First-principles data

crystal & space group & case & method & remark & result \\
\hline
loss of one H atom from adsorbed N₂H₄ to the Mo(110) surface, leaving NH₂NH* and H*, at a C₆H₆ precoverage of 1.7 per nm² & - & 1.75 nm² cell & rev-vdW-DF2 & this method missed its lab check on clean surfaces' barriers; any barrier to entering the layer is left out & ETS relative to the gas-phase reactant -0.89 eV \\
HfZrO4 & Pc & Al on Hf's site next to Ta on Hf's site, polar orthorhombic phase, Hf and Zr in alternate (001) planes, charge -1, spin 1/2, about C1 symmetry, nucleus: Zr with 7 O at 2.02 to 2.31 Å, 3.43 Å from the atom with the most spin & r²SCAN on HSE06 geometries & - & Voronoi spin population of the atom 0.018 electrons \\
reaction Ru(cymene)(chd)* + O* → Ru(chd)* + cyclo[C(CH(CH3)2)CHCHC(CH3)(O)CHCH]* on Ru(10-15) precovered with 5.9 O per nm² & - & 1.69 nm² cell, chd: 1,3-cyclohexadiene, cymene: p-cymene & optB88-vdW//rev-vdW-DF2 & the same calculation in rev-vdW-DF2 missed its lab check on clean surfaces' barriers; the layer rearranges into a higher form than its reference, and a lower one may exist; the search may have missed a lower arrangement of the layer; an earlier saddle may be higher; the clean surface's cell may differ in width & change in apparent activation energy relative to the clean surface, both measured from the gas phase 2.13 eV \\
β-Si₃N₄(0001) with 6.0 NH₂/nm² and 6.0 NH/nm² & - & band of the wag of NH2 bonded to Hf (mixed with the bend of NH bonded to Hf and Si; one mode per cell) at the reacting site after the step N-H* + N-Hf(NH2)3* → (N)2Hf(NH2)2* + NH3 (earlier: HfCl4 binds at N-H and loses Cl as HCl, then NH3 replaces the grafted group's Cl with NH2, releasing HCl (three times)), 1.5 nm² cell & r²SCAN+rVV10 & not checked against measurements; the product may have lower forms; less sure, as it couples to atoms that were held & IIR per cell (E ⊥ surface) 1.9 km/mol \\
gaseous PdOF & - & name: fluorooxopalladium & G0W0@ωB97X-D3(BJ)//ωB97X-D3(BJ) & not checked against measurements & electron binding energy of occupied level 7, numbered downward from the highest with degenerate levels taken together 13.9 eV; electron binding energy of occupied level 8, numbered downward from the highest with degenerate levels taken together 14.2 eV; electron binding energy of occupied level 9, numbered downward from the highest with degenerate levels taken together 15.7 eV; electron binding energy of occupied level 10, numbered downward from the highest with degenerate levels taken together 16.4 eV; electron binding energy of occupied level 11, numbered downward from the highest with degenerate levels taken together 17.2 eV; electron binding energy of occupied level 12, numbered downward from the highest with degenerate levels taken together 28.4 eV \\
the gas-phase protolysis Co(CH2CHCH2)(CO)3 + (CH3)2NNH2 → Co(CH3N(CH3)NH)(CO)3 + CH3CHCH2 & - & - & transition-state theory with Eckart tunneling on PBE0-D3(BJ)//ωB97X-D3(BJ) & the same calculation in ωB97M-V missed its lab check on rates & log10 of the high-pressure-limit rate constant (cm³ molecule⁻¹ s⁻¹) at 100 °C -26.9; log10 of the high-pressure-limit rate constant (cm³ molecule⁻¹ s⁻¹) at 200 °C -24.7; log10 of the high-pressure-limit rate constant (cm³ molecule⁻¹ s⁻¹) at 300 °C -23.2; log10 of the high-pressure-limit rate constant (cm³ molecule⁻¹ s⁻¹) at 400 °C -22.1 \\
amorphous In-Zn-O with In:Zn = 1:5 & - & In atom (bonded to 6 O; to 5 O without the defect; 2.63 Å from the defect) at interstitial H (charge -1; as a hydroxyl; nearest metals Zn at 2.3 Å, Zn at 2.3 Å, Zn at 2.6 Å, In at 2.6 Å and In at 2.6 Å) & LAK on r²SCAN geometries & such values missed their lab check, which had only other elements; a learned potential made the glass; metals trap two of the electrons, and in HSE06 such forms are almost never as stable as charge +1 & ¹¹⁵In nuclear quadrupole coupling constant (C_Q) 119 MHz \\
SiO2 & - & recoiling O atom, α-quartz structure, bonded to 2 Si, 180-atom cell at 0 K, kicked about 3° off [10-10], 28° from pointing at a bonded neighbour, on a line that passes 0.8 Å from the Si atom 1.4 Å ahead, one trajectory after a recoil of 35.7 eV & r²SCAN & not checked against measurements & total formation energy of the relaxed residual defects 5.16 eV \\
C-site vacancy in the interface region of SiO₂ on a 4H-SiC(112̄0) substrate & - & 5.3 Å into the 4H-SiC from interface 1, at a site bonded to 4 Si & TASK & one site in one model; a metastable level in HSE06; the same calculation in HSE06 missed its lab check & trap energy ET − EV for the 0/-1 transition, with EV of 4H-SiC 2.64 eV; trap energy ET − EV for the -1/-2 transition, with EV of 4H-SiC 2.48 eV \\
V_O defect in the vicinity of the interface between a-Al₂O₃ and the (112̄0) surface of ZnO & - & 5.5 Å into the ZnO from interface 1, total charge 0, reaction: the O vacancy + H2 → 2 H on its cations & r²SCAN + transition-state theory with a kT/h prefactor & one path at one site in one model; not checked against measurements & log10(kf/s⁻¹) with zero-point energy correction at 125 °C 9.0; log10(kf/s⁻¹) with zero-point energy correction at 400 °C 10.8; log10 of the reverse-reaction rate per second with zero-point vibrational energy correction, 125 °C -5.2; log10 of the reverse-reaction rate per second with zero-point vibrational energy correction, 400 °C 2.4 \\
subsurface interstitial O under the Si-terminated MnP-type RhSi(011) surface & - & axes b < a < c, the most weakly bound atom of an adsorbed layer of 5.1 O atoms/nm² (4 per cell), with the others left on the surface, most stable site 2.15 to 4.3 Å deep & rev-vdW-DF2 & a host atom moved far off its site & O height above the topmost atoms of the clean surface -3.52 Å; distance from the oxygen atom to its nearest silicon neighbor 1.77 Å; distance between O and its nearest O neighbour in the adsorbed layer 5.99 Å; atoms-in-molecules (AIM) charge of oxygen -1.48 e \\
O vacancy near the interface of an amorphous Al₂O₃ layer on a MoS₂ monolayer & - & 3.7 Å into the amorphous Al2O3 from interface 1, at a site bonded to 3 Al & TASK & one site in one model; one charge is only metastable; includes a wider rearrangement of the stack; the defect moves or rebonds away from this site; not converged with the cell's size; a lower structure may be missing; the same calculation in HSE06 missed its lab check & energy separation from the monolayer MoS₂ VBM up to the (+2/+1) transition level 4.64 eV; energy separation from the monolayer MoS₂ VBM up to the (+2/0) transition level 3.49 eV \\